DFT results

HSE06 predicts that Lu$_{5}$AlTeO$_{12}$ in C2 has a theoretical direct band gap of 4.76 eV, a theoretical band-gap energy (incl. SOC) of 4.68 eV, a crystallographic density D$_{x}$ of 8.64 g/cm3 and an energy relative to competing phases of 24 meV/atom.
r2SCAN+rVV10 predicts that LuNbO3 in Pnma has a net spin moment of 0.00 μ_B/atom.